DFT-r2SCAN gives tetragonal Ba2Cu3ErO6 (P4/mmm) (remark: without LO-TO splitting) a top optical phonon of 630 cm-1. DFT-r2SCAN gives garnet-type Ca3Ga2Ge3O12 (remark: without LO-TO splitting) a top optical phonon of 828 cm-1.